Simulation summary

Task: estimate the hybrid DFT (HSE06) result for the Pd<sub>Au</sub> defect in CsAuTe<sub>2</sub>Se (C2/c) (1 out of 6).
Answer: calculated width of the largest electronic gap close to E<sub>F</sub> 0.504 eV and calculated E<sub>LUMO</sub> − E<sub>HOMO</sub> 0.000 eV

Task: estimate the DFT-PBEsol result for Sn substituting for Bi in Mg2ScBiO6 (R3) (1 in 4).
Answer: calculated width of the largest electronic gap close to E<sub>F</sub> 2.005 eV and calculated E<sub>LUMO</sub> − E<sub>HOMO</sub> 0.000 eV